DFT results

At the PET-OMAD-S (machine-learned potential) level, BaRh4Sn6 intermetallic (space group I-42m) shows a C44 of 64.78 GPa, an isotropic Poisson ratio (VRH) of 0.267, a polycrystalline longitudinal sound velocity of 4.584 km/s, a transverse sound velocity vt of the polycrystalline aggregate of 2.585 km/s and an elastic Debye temperature θD of 308.2 K.